First-principles data

IrAl3 (111) surface (space group Pm-3m), thickness t = 8.9 Å | MACE-MPA-0 (machine-learned potential) | surface energy σ: 0.88 J m⁻²
In3NP2 (space group P3m1), (11-20) surface, 5.9 Å film | DFT-PBEsol | CBM depth below vacuum: 4.50 eV
TiSn3S4TeSe3 (space group R3m) | PBE+rVV10L | average DOS within approximately ±0.4 eV of the Fermi level: 0.324 states/eV per atom
LiAlS2 (11-20) surface (space group R3m), thickness t = 9.4 Å | vdW-DF-cx | valence band maximum below the vacuum level: 5.88 eV